DFT results

[r2SCAN+rVV10 on rescaled PBEsol geometries] Cu (Fm-3m), adsorbed atomic Br on the (111) surface, unreconstructed, with the B step (close-packed, with a triangular microfacet), on the vicinal (332) surface with terraces 11.7 Å wide, one Br per 7.6 Å of step, with Br at the step, bonded to 2 Cu of the step's edge (remark: not checked against measurements): energy relative to its best terrace site = -0.23 eV